{"compound": "Ni(111) (clean surface)", "system": "surface Ni atom (bonded to 9 Ni, and to O of the adsorbate; 0.1 Å above the adsorbate-free surface's top heavy atom; one of 2 alike) beside the adsorbed product of the step MoO2Cl2 → MoO2Cl* + Cl*, surface coverage 1.20 nm⁻²", "method": "RPBE ΔSCF on r²SCAN+rVV10 geometries", "remark": "its lab check passed, but had no case like this; its calibration, in a metal, may not carry over; the product may have lower forms; about the mean of a spin-split line", "core-level Ni 2p3/2 binding energy (from the Fermi level, calibrated to one measured line) [eV]": 852.02}